Calculated properties

In the lab, Ga2O3 (C2/m) shows a defect level below the conduction band of 2.25 eV (single crystal, for Ir, deep donor, Ir3+/Ir4+, Ga(II) site, optical threshold, photoinduced IR absorption). Ga-site Ir (Ir_Ga) in alpha-Ga2O3 was studied in HSE06 hybrid DFT (remark: spin-orbit coupling matters here, and is left out; less sure for a partly filled d or f shell; the host's gap may be too narrow), where its ε(3+/2+) − Ev equals 0.80 eV, its Ec − ε(3+/2+) equals 3.84 eV, its ε(2+/+) − Ev equals 1.43 eV, its Ec − ε(2+/+) equals 3.21 eV, its ε(+/0) − Ev equals 2.40 eV and its Ec − ε(+/0) equals 2.24 eV.
Within HSE06 on r2SCAN geometries, an excess Ni atom in non-crystalline Nb2O5 (averaged over cells with only the lowest-energy site of each counted) (remark: not checked against measurements; a learned potential made the glass; charge or spin leaves the guest in some cells; an electronic state is unsure) is found to have an ε(+/0) − Ev of 3.97 eV.